First-principles data

r²SCAN predicts that Hf6NiGa2 (P-62m) (-1.5% uniaxial strain along [0001]) has a density of states within about 0.2 eV of the Fermi energy of 0.905 states/eV per atom and a σ$_{uniaxial}$ (tensile > 0) of -2.707 GPa. PBEsol predicts that vanadium digermanide (VGe$_{2}$) (P6$_{2}$22, No. 180) (+1.2% isotropic strain within the (11-20) plane) has a density of states within about 0.2 eV of the Fermi energy of 0.651 states/eV per atom, a strain energy of 4.519 meV/atom and a mean in-plane stress (negative in compression) of 4.135 GPa. r²SCAN predicts that ordered TiGe$_{0.4}$Si$_{0.6}$ (P2/m, No. 10) (at 3 gigapascals) (remark: doubtful) has a density of states within about 0.2 eV of the Fermi energy of 0.479 states/eV per atom. PBEsol+SOC predicts that UFeGa (P-62m) (+2.4% uniaxial strain along [0001]) (remark: doubtful) has a density of states within about 0.2 eV of the Fermi energy of 1.750 states/eV per atom, a largest on-site spin moment of 0.566 Bohr magnetons and a largest single-atom μ$_{orb}$ (magnitude) of 0.507 Bohr magnetons. r2SCAN+SOC predicts that ditantalum nitride (Ta$_{2}$N) (P-31m, No. 162) (uniaxial [1-100] strain of +1.2%) has a density of states within about 0.2 eV of the Fermi energy of 0.334 states/eV per atom, a strain energy of 2.070 meV/atom and a σ$_{uniaxial}$ (tensile > 0) of 4.329 GPa. LDA predicts that TaNi7 (Fm-3m) (+3% uniaxial strain along [110]) has a density of states within about 0.2 eV of the Fermi energy of 1.359 states/eV per atom and a largest on-site spin moment of 0.000 Bohr magnetons. PBEsol gives LaAuGa$_{6}$ (P4/mmm, No. 123) (-3% isotropic strain within the (001) plane) a density of states within about 0.2 eV of the Fermi energy of 0.260 states/eV per atom, a strain energy of 13.14 meV/atom and a mean in-plane stress (negative in compression) of -3.439 GPa. PBEsol gives Mo$_{2}$CrNiN (P4/mmm, No. 123) a density of states within about 0.2 eV of the Fermi energy of 1.044 states/eV per atom. PBEsol predicts that ScNbMnFe (P42/mmc) (+4.5% biaxial strain in the (001) plane) has a density of states within about 0.2 eV of the Fermi energy of 0.918 states/eV per atom, a spin polarization near the Fermi level of -54.16 %, a largest on-site spin moment of 0.637 Bohr magnetons, a strain energy of 56.18 meV/atom and a mean in-plane stress (negative in compression) of 13.32 GPa. r²SCAN predicts that SrAg$_{3}$Ga$_{2}$ (P6/mmm, No. 191) has a density of states within about 0.2 eV of the Fermi energy of 0.463 states/eV per atom. AM05 gives LiY$_{2}$Cu$_{2}$ (P4/mbm, No. 127) (at 4 gigapascals) (remark: doubtful) a density of states within about 0.2 eV of the Fermi energy of 0.796 states/eV per atom. HSE06 predicts that Nb$_{4}$Li$_{3}$ (P6/mmm, No. 191) has a density of states within about 0.2 eV of the Fermi energy of 0.794 states/eV per atom. r2SCAN+D3(BJ) gives 1T-titanium ditelluride (P-3m1, No. 164) (uniaxial [11-20] strain of +1%) a density of states within about 0.2 eV of the Fermi energy of 0.421 states/eV per atom, an average v$_{F}$ of 3.978 10⁵ m/s, a strain energy of 0.552 meV/atom and a σ$_{uniaxial}$ (tensile > 0) of 0.692 GPa. PBEsol predicts that CoNi$_{4}$ (I4/m, No. 87) (+3% shear, axes [110] and [001]) has a density of states within about 0.2 eV of the Fermi energy of 1.320 states/eV per atom, a spin polarization near the Fermi level of -74.80 %, a largest on-site spin moment of 1.708 Bohr magnetons, a strain energy of 4.642 meV/atom and a shear stress τ of 4.787 GPa. HSE06 predicts that IrIn$_{4}$ (Im-3m, No. 229) has a density of states within about 0.2 eV of the Fermi energy of 0.678 states/eV per atom. r²SCAN predicts that Cu$_{5}$Ge (C2/m, No. 12) (-1.2% isotropic strain within the (100) plane) has a density of states within about 0.2 eV of the Fermi energy of 0.277 states/eV per atom, a strain energy of 2.938 meV/atom and a mean in-plane stress (negative in compression) of -3.055 GPa. optB88-vdW predicts that RuCu$_{3}$Al$_{6}$ (P3m1, No. 156) (+1.2% shear, axes [1-100] and [0001]) has a density of states within about 0.2 eV of the Fermi energy of 0.203 states/eV per atom. SCAN gives MgLaNi2Sb2 (P-3m1) a density of states within about 0.2 eV of the Fermi energy of 0.474 states/eV per atom. LDA gives HfTa$_{2}$Se$_{4}$ (C2/m, No. 12) a density of states within about 0.2 eV of the Fermi energy of 0.593 states/eV per atom. PBEsol predicts that Ni3In2 (P-3m1) has a density of states within about 0.2 eV of the Fermi energy of 0.815 states/eV per atom, a G$_{H}$ of 22.24 GPa, an aggregate Young's modulus Y (VRH) of 63.07 GPa, a stiffness matrix element C11 of 174.4 GPa, a stiffness matrix element C12 of 131.6 GPa and a stiffness matrix element C13 of 87.62 GPa. r²SCAN predicts that Pt$_{3}$Mn$_{4}$ (R3, No. 146) (at 5 gigapascals) (remark: not the ground state) has a density of states within about 0.2 eV of the Fermi energy of 0.590 states/eV per atom, a spin polarization near the Fermi level of -39.60 % and a largest on-site spin moment of 4.021 Bohr magnetons. PBEsol predicts that Cu$_{2}$NiSn (P4/mmm, No. 123) has a density of states within about 0.2 eV of the Fermi energy of 0.441 states/eV per atom and an average v$_{F}$ of 7.041 10⁵ m/s. BEEF-vdW predicts that CoNi$_{3}$Sn$_{2}$ (P-3m1, No. 164) (-3.6% equibiaxial strain in (0001), other strain components zero) has a density of states within about 0.2 eV of the Fermi energy of 0.614 states/eV per atom. TM predicts that PbHg$_{2}$Te$_{3}$ (P-3m1, No. 164) (at 3 gigapascals) has a density of states within about 0.2 eV of the Fermi energy of 0.285 states/eV per atom. PBEsol predicts that Mn$_{2}$FePd$_{6}$ (Fmmm, No. 69) (+4.5% shear, axes [100] and [010]) (remark: not the ground state) has a density of states within about 0.2 eV of the Fermi energy of 0.862 states/eV per atom, a spin polarization near the Fermi level of -30.22 %, a largest on-site spin moment of 3.661 Bohr magnetons, a strain energy of 8.530 meV/atom and a shear stress τ of 4.260 GPa. HSE06 gives Ti$_{3}$Nb$_{3}$Pd$_{2}$ (R32, No. 155) a density of states within about 0.2 eV of the Fermi energy of 0.503 states/eV per atom. WC gives Ni4Cd3Al (I4/mmm) (on the lattice of Pd4Cd3Al) a density of states within about 0.2 eV of the Fermi energy of 0.618 states/eV per atom. HSE06 predicts that InAu$_{2}$Sb (P4/mmm, No. 123) (under uniaxial strain of +1% in the [100] direction, other dimensions fixed) has a density of states within about 0.2 eV of the Fermi energy of 0.339 states/eV per atom and an average v$_{F}$ of 11.83 10⁵ m/s. TASK gives Y$_{2}$CoPd$_{3}$ (R-3m, No. 166) a density of states within about 0.2 eV of the Fermi energy of 0.515 states/eV per atom, a spin polarization near the Fermi level of -37.04 % and a largest on-site spin moment of 1.886 Bohr magnetons. TM gives TiCo$_{4}$Cu (F-43m, No. 216) (remark: doubtful) a density of states within about 0.2 eV of the Fermi energy of 1.135 states/eV per atom, a spin polarization near the Fermi level of -61.23 % and a largest on-site spin moment of 1.316 Bohr magnetons. optPBE-vdW predicts that TiNiGe (P-62m, No. 189) (-1.6% isotropic strain within the (10-10) plane) has a density of states within about 0.2 eV of the Fermi energy of 0.643 states/eV per atom, a strain energy of 5.581 meV/atom and a mean in-plane stress (negative in compression) of -4.068 GPa. WC predicts that VNi5 (Cmmm) has a density of states within about 0.2 eV of the Fermi energy of 1.108 states/eV per atom.